{"compound": "Heusler MnFe2Ge", "method": "GGA-PBE", "remark": "not the ground state", "formation enthalpy [eV per atom]": -0.12}
{"compound": "La2ScAlO6", "space_group": "P4/mmm", "method": "PW91", "formation enthalpy [eV per atom]": -3.36}